First-principles data

ordered Cd0.5Zn0.5O in Cmmm; PBEsol; formation energy -1.20 eV per atom
Ge2ScGaTe5 in P3m1; SevenNet-l3i5 (machine-learned potential) (remark: doubtful: it includes the strain energy of another functional's geometry); formation energy -0.42 eV per atom